Mg₂Na₄SeS₃ (space group No. 25) by PBEsol -> energy relative to the Fmm2 order 0.878 meV/atom
Al₂Ga₂PN₃ (space group No. 38), Amm2 order by LDA (remark: doubtful: it includes the strain energy of another functional's geometry) -> energy relative to the Fmm2 order 71.10 meV/atom
Ga₄TeSeS₂ (space group No. 8) by r2SCAN -> energy relative to the Fmm2 order -3.535 meV/atom
Zn₂Ti₃TaSi₂ (space group No. 63) by optB88-vdW (remark: doubtful: it includes the strain energy of another functional's geometry) -> energy relative to the Fmm2 order -23.05 meV/atom
InAgCs₂Br₃Cl₃ (space group No. 65) by r2SCAN -> energy relative to the Fmm2 order 47.52 meV/atom
Al₂In₂As₃P (space group No. 38) by PET-OMat-S (machine-learned potential) -> energy relative to the Fmm2 order 3.375 meV/atom
Tl2Ga2SeTe3 (space group Cmcm) by revPBE (remark: doubtful: it includes the strain energy of another functional's geometry) -> energy relative to the Fmm2 order -1.125 meV/atom